Simulation summary

cubic Zn₂Pt₆La₃ (space group Im3̄m) by r²SCAN → states at the Fermi level per eV per atom of its element (La 5d) 0.72, states at the Fermi level per eV per atom of its element (La 4f) 0.063, states at the Fermi level per eV per atom of its element (Pt 5d) 0.18, states at the Fermi level per eV per atom of its element (Zn 3d) 0.009
Fe4Ir (space group I4/m) by r²SCAN → states at the Fermi level per eV per atom of its element (Fe 3d) 0.37, states at the Fermi level per eV per atom of its element (Ir 5d) 0.37
Pd4Sn3Ge (space group Pm) by r²SCAN → states at the Fermi level per eV per atom of its element (Pd 4d) 0.15, states at the Fermi level per eV per atom of its element (Sn 5s) 0.073, states at the Fermi level per eV per atom of its element (Sn 5p) 0.26, states at the Fermi level per eV per atom of its element (Ge 4s) 0.087, states at the Fermi level per eV per atom of its element (Ge 4p) 0.28
hexagonal IrSrGe (space group P6̄m2) by r²SCAN → states at the Fermi level per eV per atom of its element (Sr 4d) 0.34, states at the Fermi level per eV per atom of its element (Ir 5d) 0.68, states at the Fermi level per eV per atom of its element (Ge 4s) 0.062, states at the Fermi level per eV per atom of its element (Ge 4p) 0.59
monoclinic RhMo₂Ti₈ (space group C2/m) by r²SCAN → states at the Fermi level per eV per atom of its element (Ti 3d) 0.98, states at the Fermi level per eV per atom of its element (Mo 4d) 0.53, states at the Fermi level per eV per atom of its element (Rh 4d) 0.17
cubic InCu₄Ge (space group F4̄3m) by r²SCAN → states at the Fermi level per eV per atom of its element (Cu 3d) 0.067, states at the Fermi level per eV per atom of its element (In 5s) 0.13, states at the Fermi level per eV per atom of its element (In 5p) 0.24, states at the Fermi level per eV per atom of its element (Ge 4s) 0.12, states at the Fermi level per eV per atom of its element (Ge 4p) 0.24
tetragonal PtCrTa₆ (space group I4/mmm) by r²SCAN → states at the Fermi level per eV per atom of its element (Ta 5d) 0.46, states at the Fermi level per eV per atom of its element (Cr 3d) 0.70, states at the Fermi level per eV per atom of its element (Pt 5d) 0.46
orthorhombic AgBa₂As₃ (space group Fmmm) by r2SCAN+rVV10 → states at the Fermi level per eV per atom of its element (Ba 5d) 0.16, states at the Fermi level per eV per atom of its element (Ag 4d) 0.029, states at the Fermi level per eV per atom of its element (As 4s) 0.043, states at the Fermi level per eV per atom of its element (As 4p) 0.36